Calculated properties

Compound; Space group; Theory; Energy of mixing ΔE_mix (reference states: Cu2CdSiTe4 and Ag2CdSiTe4, both in space group I-42m) [meV/atom]
AgCdCuSiTe4; C2; DFT-r2SCAN; 0.415